First-principles data

When the etch step (*O)2SiF2 + HF(g) + NH3(g) → (*O)SiF3 + *OH + NH3(g) (HF breaking the Si-O back bond, with NH3 as the proton's relay; once the site has reacted with 1 HF) on a-SiO2 (1.4 free OH nm⁻²) (at the Si atom initially bonded to two F (1.58, 1.58 Å) and two O (1.59, 1.60 Å), 1.60 Å bond cleaved, 1.45 nm² surface cell) is calculated with r2SCAN+rVV10 (remark: this method missed its lab check on barriers; a better way to the gas may need less; a higher saddle may lie on the way; no saddle was found; one patch of a glass that a learned potential made; one site of one small amorphous model; the surface is metastable, as it has a lower form), the activation energy relative to the start of the reaction path is 1.11 eV.
We ran r2SCAN+rVV10 on the etch step (*N)2SiF2 + HCl(g) → (*N)SiClF2 + *NH (HCl breaking the Si-N back bond; once the site has reacted with 1 HF) on β-Si3N4(10-10) with 4.5 NH2 and 4.5 NH per nm² (1.32 nm² cell) (remark: this method missed its lab check on barriers; a higher saddle may lie on the way; a proton is already shared or passed in the adsorbed state; the saddle covers only a later part of the step) and found that its reaction barrier measured from the adsorbed initial state is 2.37 eV.